DFT results

Q: What does DFT-r2SCAN give for a neutral P vacancy (site 4 of 7) in InGaAl5P7 [R3m] (42-atom cell)?
A: The mean outward shift of the defect site's first shell of neighbours is -0.178 Å and the largest shift of a host atom is 0.356 Å.

Task: estimate the DFT-r2SCAN result for neutral Ga<sub>Al</sub> (next to 4 Al, 4 Ga and 4 Nb) in intermetallic Nb<sub>2</sub>Ga<sub>3</sub>Al<sub>3</sub> [P-4m2] (32-atom supercell).
Answer: mean outward shift of the defect site's first shell of neighbours 0.005 Å and largest shift of a host atom 0.009 Å

Q: What does DFT-r2SCAN give for neutral V<sub>O</sub> (site 1 of 3) in O<sub>5</sub>PRh [C2/c] (28-atom supercell)?
A: The mean outward shift of the defect site's first shell of neighbours is 0.177 Å and the largest shift of a host atom is 0.183 Å.

Q: What does DFT-r2SCAN give for neutral V<sub>N</sub> (next to 6 Ti) in C<sub>2</sub>Cr<sub>2</sub>N<sub>3</sub>Ti<sub>3</sub> [R-3m] (40-atom supercell)?
A: The mean outward shift of the defect site's first shell of neighbours is 0.058 Å and the largest shift of a host atom is 0.059 Å.

Q: What does DFT-r2SCAN give for neutral V<sub>Ge</sub> in lanthanum tin germanide (La<sub>6</sub>SnGe) [P4/mmm] (32-atom supercell)?
A: The mean outward shift of the defect site's first shell of neighbours is 0.137 Å and the largest shift of a host atom is 0.238 Å.

Q: What does DFT-r2SCAN give for neutral V<sub>Zr</sub> (13-fold site) in intermetallic Zr<sub>4</sub>RuPd [P4/mmm] (24-atom supercell)?
A: The mean outward shift of the defect site's first shell of neighbours is -0.018 Å and the largest shift of a host atom is 0.286 Å.